First-principles data

## α-cristobalite SiO2(101) with 4.9 single silanols per nm², reaction O-Zr(C5H5)(NMe2)2* + O3 → O-Zr(C5H5)(NMe2)(NMeCH2-OOOH)* (oxidant's insertion; following O-H* + ZrCp(NMe2)3 → O-Zr(C5H5)(NMe2)2* + HNMe2; the grafted Zr is bonded to one O of the surface), 1.63 nm² cell
transition-state theory on HSE06-D3(BJ)//r2SCAN+rVV10 results
remark: not checked against measurements; a higher saddle may lie on the way; a lower path may exist; an electron probably moves on adsorption; one determinant describes ozone poorly; the surface has already gained unpaired spins
log10(k/s⁻¹) from the adsorbed state at 100 °C: 4.8
log10(k/s⁻¹) from the adsorbed state at 200 °C: 6.3
log10(k/s⁻¹) from the adsorbed state at 300 °C: 7.3
log10(k/s⁻¹) from the adsorbed state at 400 °C: 8.0